- SrMg3Ga in Cmcm, No. 63: PET-MAD-S 1.6 (machine-learned potential) shear modulus (Hill average) 10.11 GPa, Young's modulus (Hill average) 27.47 GPa, highest zone-centre vibration of the computed cell 269.4 cm⁻¹, Poisson's ratio (Hill average) 0.358, longitudinal speed of sound in a polycrystal 3.992 km/s, transverse speed of sound in a polycrystal 1.878 km/s
- LaInGe in P3m1, No. 156: DFT-PBEsol shear modulus (Hill average) 35.11 GPa, Young's modulus (Hill average) 87.84 GPa, elastic constant C11 125.9 GPa, elastic constant C12 40.26 GPa, elastic constant C13 44.88 GPa, elastic constant C33 57.41 GPa
- Be4CdS5 in I-4m2: PET-OMAD-S (machine-learned potential) shear modulus (Hill average) 46.69 GPa, Young's modulus (Hill average) 118.4 GPa, elastic constant C11 156.2 GPa, elastic constant C12 30.83 GPa, elastic constant C13 62.73 GPa, elastic constant C33 142.4 GPa
- BeCu2GeSeS3 in Cm, No. 8: PET-OMAD-S (machine-learned potential) shear modulus (Hill average) 37.86 GPa, Young's modulus (Hill average) 98.41 GPa, highest zone-centre vibration of the computed cell 542.4 cm⁻¹, energy of mixing from BeCu2GeS4 and BeCu2GeSe4 in the I-42m structure 4.097 meV/atom, Poisson's ratio (Hill average) 0.300, longitudinal speed of sound in a polycrystal 5.396 km/s